Simulation summary

- Al(dmap)(CH3)2 adsorbed on Al-terminated NiAl(100), dmap: 1-dimethylamino-2-propoxide: optB88-vdW//rev-vdW-DF2 (remark: the same calculation in rev-vdW-DF2 missed its lab check on binding energies; some starts fell apart, so it may be short-lived) harmonic Gibbs free energy of adsorption at 10 Pa and 200 °C -0.79 eV, harmonic Gibbs free energy of adsorption at 10 Pa and 300 °C -0.48 eV, harmonic Gibbs free energy of adsorption at 10 Pa and 400 °C -0.17 eV